With r2SCAN-L, we obtain for FeMn3Ti4 (P4/mmm) a D(E) averaged from about 0.2 eV below to about 0.2 eV above E_F of 0.979 states/eV per atom.

Calculations on NiV (P4/mmm) with LDA (VWN) yield a D(E) averaged from about 0.2 eV below to about 0.2 eV above E_F of 0.934 states/eV per atom and an average v_F of 3.657 10⁵ m/s.

With PBEsol, we obtain for BaCu2O3 (Cmmm) a D(E) averaged from about 0.2 eV below to about 0.2 eV above E_F of 0.304 states/eV per atom.

Calculations on Sn4SSeTe2 (P4/mmm) (on the lattice of Ge4SSeTe2) with vdW-DF-C09 yield a D(E) averaged from about 0.2 eV below to about 0.2 eV above E_F of 0.110 states/eV per atom.

With MN15-L, we obtain for δ-tungsten carbide (-1.2% strain applied along the [1-100] axis) a D(E) averaged from about 0.2 eV below to about 0.2 eV above E_F of 0.123 states/eV per atom.

Calculations on CsLaPb2O6 (P4/mmm) with LDA yield a D(E) averaged from about 0.2 eV below to about 0.2 eV above E_F of 0.248 states/eV per atom.

With r2SCAN, we obtain for MoHfSi2C4 (P3m1) a D(E) averaged from about 0.2 eV below to about 0.2 eV above E_F of 0.252 states/eV per atom, a Voigt–Reuss–Hill shear modulus of 58.68 GPa, a Young's modulus E in the Hill approximation of 160.0 GPa, a single-crystal elastic constant C11 of 330.0 GPa, a single-crystal elastic constant C12 of 121.7 GPa and a single-crystal elastic constant C13 of 121.4 GPa.

Calculations on Sc6In2CN (P4/mmm) with PBEsol yield a D(E) averaged from about 0.2 eV below to about 0.2 eV above E_F of 0.377 states/eV per atom.

Calculations on NiW7 (I4/mmm) with PBEsol (remark: doubtful: the average over energy may be far from the value at the Fermi level itself, and can even change the other way) yield a D(E) averaged from about 0.2 eV below to about 0.2 eV above E_F of 0.703 states/eV per atom.

Calculations on MoV2Te6 (C2/m) (+0.75% strain applied along the [100] axis) with r2SCAN yield a D(E) averaged from about 0.2 eV below to about 0.2 eV above E_F of 0.347 states/eV per atom.

Calculations on Cu2W3Ta (Cmmm) (+3% strain along [010], no Poisson relaxation) with HSE06 yield a D(E) averaged from about 0.2 eV below to about 0.2 eV above E_F of 0.595 states/eV per atom, an E_strain of 15.06 meV atom⁻¹ and a stress along the uniaxial loading direction (positive for tension) of 10.40 GPa.

With WC, we obtain for Cr2Re3 (P4/mmm) a D(E) averaged from about 0.2 eV below to about 0.2 eV above E_F of 1.165 states/eV per atom.

Calculations on W4Nb2TaTi (C2/m) with PBEsol yield a D(E) averaged from about 0.2 eV below to about 0.2 eV above E_F of 0.974 states/eV per atom.

Calculations on Nb7Ti (P4/mmm) with MS-PBEl yield a D(E) averaged from about 0.2 eV below to about 0.2 eV above E_F of 1.628 states/eV per atom.

Calculations on RaCrS2 (P4/nmm) (+1.5% biaxial strain in the (001) plane) with PBEsol yield a D(E) averaged from about 0.2 eV below to about 0.2 eV above E_F of 0.163 states/eV per atom, a spin polarisation near the Fermi level of 78.63 %, a maximum site-projected spin moment of 3.429 μB, a magnetocrystalline anisotropy energy E_MCA (positive favors an easy axis) of 0.097 meV atom⁻¹, a magnetocrystalline anisotropy constant K (K > 0 for an easy axis) of 0.631 MJ/m³ and an atomic orbital magnetic moment (most magnetic element) of -0.023 μB.

With PBEsol, we obtain for Mo5W4Nb (P4/mmm) (remark: doubtful) a D(E) averaged from about 0.2 eV below to about 0.2 eV above E_F of 0.602 states/eV per atom.